Calculated properties

Within r²SCAN, La2Ba3Sb4 [Pnma] is found to have a mass per unit volume of 5.71 g/cm3, a signed distance to the hull of all other phases (positive above) of 42 meV per atom and a cohesive energy per atom of 4.07 eV atom⁻¹.
CdHg3Rb3 [C2/m] was studied in r²SCAN, where its formation enthalpy equals -0.22 eV atom⁻¹.
InCdMgCuSe4 [Pc] was studied in r²SCAN+rVV10, where its formation enthalpy equals -0.80 eV atom⁻¹.
WZrTe4 [C2/m] (no spin) was studied in r²SCAN+rVV10, where its formation enthalpy equals -0.52 eV atom⁻¹.
WMn3O6 [Pc] was studied in r²SCAN+U, where its shear modulus G equals 60 GPa and its Young modulus equals 158 GPa.
AuRuF7 [P212121] was studied in r²SCAN+rVV10, where its volume equals 14.3 Å3/atom.
Within r²SCAN, Ca2PdZrO6 [P4/mmm] is found to have a maximum on-site magnetic moment of 0.26 μB, a magnetization of 0.10 T, an unsigned degree of spin polarisation at EF of 67 % and an energy advantage of parallel spin alignment over the best alternative arrangement of 7 meV per magnetic atom.
Within r²SCAN, Mg3YN3 [Pnma] is found to have a mass per unit volume of 3.62 g/cm3, a signed distance to the hull of all other phases (positive above) of 178 meV per atom and a cohesive energy per atom of 4.41 eV atom⁻¹.
Within r²SCAN, the (001) N5H20KTa6Cl20 surface [Cm] (remark: may be polar) is found to have a γ_surf of 0.16 J/m2.
IrNbAlTe5 [P2_1/m] was studied in r²SCAN+rVV10, where its mass per unit volume equals 6.97 g/cm3, its signed distance to the hull of all other phases (positive above) equals 49 meV per atom, its cohesive energy per atom equals 4.29 eV atom⁻¹ and its DOS at the Fermi level equals 0.20 per eV per atom.
Within r²SCAN, RbK2LiGe2Si2 [Pnma] is found to have a formation enthalpy of -0.24 eV atom⁻¹.
Within r²SCAN+rVV10, NiTeSe5 [P1] is found to have a mass per unit volume of 5.63 g/cm3, a signed distance to the hull of all other phases (positive above) of 80 meV per atom and a cohesive energy per atom of 3.06 eV atom⁻¹.
Within r²SCAN, Ti4RhN3 [P6_3/mmc] is found to have a compression modulus of 253 GPa.
Bi2TaO5 [P21/c] was studied in r²SCAN+rVV10, where its formation enthalpy equals -2.03 eV atom⁻¹.
the (001) AlBeBO4 surface [Pc] was studied in r²SCAN, where its γ_surf equals 1.51 J/m2.
Al4HfGeSb [P4/nmm] was studied in r²SCAN, where its magnetization M equals 0.00 Bohr magnetons per atom.